| compound | space group | case | method | remark | log10 of the vacancy concentration per host atom required to trap 50% of the F at 100 °C | log10 of the vacancy concentration per host atom required to trap 50% of the F at 400 °C | log10 of the vacancy concentration per host atom required to trap 50% of the F at 800 °C |
|---|---|---|---|---|---|---|---|
| NiSi₂ | Fm3̄m | F bound to the Ni vacancy | PBEsol on rescaled r²SCAN geometries | not checked against measurements | -6.5 | -4.2 | -3.2 |